Calculated properties

| formula | space group | system | theory | remark | result |
|---|---|---|---|---|---|
| gas-phase dissociative electron attachment e⁻ + Mo(tBu)Cl5 → MoCl5 + tBu⁻ | - | - | r²SCAN-D4//ωB97X-D3(BJ) | not checked against measurements; the neutral has a lower form | thermochemical threshold at 0 K 0.37 eV |
| 3C-SiC | F-43m | interstitial Ta, charge +3, no free-carrier scattering, 1e20 defects/cm³ | HSE06 (partly with r²SCAN force constants) + T-matrix and Boltzmann transport | the same calculation in r2SCAN missed its lab check on dopants that give free carriers; the defect's scattering is probably a little low; may not be converged in the phonon mesh; from a small supercell, whose images affect the defect strongly; rough, as a distortion around the defect is nearly unstable | κ_L reduction at 300 K 79 %; thermal resistivity increment ΔW (300 K) 7.0 m K/kW |
| Au_ad on free-standing puckered single-layer SnSe | - | - | HSE06 | not checked against measurements | binding energy of the free neutral atom to the sheet (positive if bound) 1.30 eV |
| hydrogenated amorphous silicon carbonitride (SiCN:H) with 39% H (modelled as Si36N22C28H54) | - | reaction Si-C + NH3 → Si-NH2 + H-C of one molecule with one Si-C bond, at one 1.89 Å bond picked for a low product, with the attacked Si bonded to 1 H, 1 N and 2 C, and the leaving C to 1 H and 3 Si at angles of 90°, 110° and 146° to the bond, with the molecule beside it, before it reacts | r²SCAN+rVV10 | the glass is a bond-switching model | distance between the attacked Si and the leaving C 1.89 angstrom; Si–N distance (attacked atom to the molecule's N) 5.15 angstrom; separation of the migrating hydrogen from the molecule-derived nitrogen 1.02 angstrom; distance between the leaving C and the transferred H 5.41 angstrom |
| the reaction Ru(acac)(CO)* → Ru(acac)* + CO* on Ru(10-11) | - | acac: acetylacetonate | harmonic transition-state theory on r²SCAN+rVV10//rev-vdW-DF2 | the same calculation in rev-vdW-DF2 missed its lab check on barriers | log10 of the rate constant of the forward reaction in s⁻¹ at 200 °C 7.1; log10 of the rate constant of the forward reaction in s⁻¹ at 300 °C 8.2; log10 of the rate constant of the forward reaction in s⁻¹ at 400 °C 8.9 |
| AlN | P63mc | ordered alloy with Zn on 1 of 8 Al sites, wurtzite structure, neutral Al7ZnN8 cell of symmetry P3m1, in tension along [0001], other stresses relaxed | RPBE | - | true stress in tension at 14.3% strain 33.3 GPa; true stress in tension at 15% strain 32.7 GPa |
| amorphous In-Ga-Zn oxide (In:Ga:Zn = 4:2:3) | - | In atom (bonded to 5 O; 3.22 Å from the defect) at interstitial H (charge -1; as H on metal; nearest metals In at 1.9 Å, In at 1.9 Å, Ga at 2.8 Å, Ga at 2.9 Å and In at 3.2 Å) | LAK on r²SCAN geometries | such values missed their lab check, which had only other elements; a learned potential made the glass; usually not the lowest form at this charge | ¹¹⁵In quadrupole coupling C_Q (eQV_zz/h) -232 MHz |
| diamond cubic elemental silicon | Fd-3m | Pt–C defect pair (Pt_Si–C_i), charge -1, spin 1/2, about Cs symmetry, nucleus: Si with 4 Si at 2.30 to 2.36 Å, 3.36 Å from the atom with the most spin, mean of 2 alike | PBEsol on HSE06 geometries | another electronic state than HSE06's | net spin within the atom's Voronoi cell 0.025 electrons |